Simulation summary

When InGa3PAs3 (space group P1) is calculated with DFT (r2SCAN), the mean atomic volume is 23.5 Å3/atom.

When a neutral Pd vacancy (next to 2 Pd) in strontium palladium silicide (Sr3Pd3Si) (space group P-1, #2) (28-atom cell) is calculated with DFT (PBEsol), the DOS within ~0.4 eV of EF is 0.516 states/eV per atom.